Q: What does PET-MAD-S 1.6+D3(BJ) (machine-learned potential) give for C6H2B2F2Se4 [P-1]?
A: The K_0 is 10 GPa.

Q: What does rVV10 give for NbReSe4 [Pm, #6]?
A: The K_0 is 49 GPa.